Task: estimate the LAK on r2SCAN geometries result for an In atom (bonded to 4 O and 1 H; to 5 O without the defect; 1.92 Å from the defect) at an O vacancy holding one H (charge -1; as H on metal; the missing O was bonded to 3 In and 1 Ga; nearest metals Zn at 1.4 Å, In at 1.8 Å, In at 2.3 Å, Ga at 3.0 Å and Ga at 3.5 Å) in low-density a-InGaZnO4 (ρ = 5.53 g/cm³) (remark: such values missed their lab check, which had only other elements; a learned potential made the glass; metals trap two of the electrons, and in HSE06 such forms are almost never as stable as charge +1; includes a lasting rearrangement of the glass; the sign means little, as η is near 1).
Answer: nuclear quadrupole interaction constant C_Q(¹¹⁵In) 233 MHz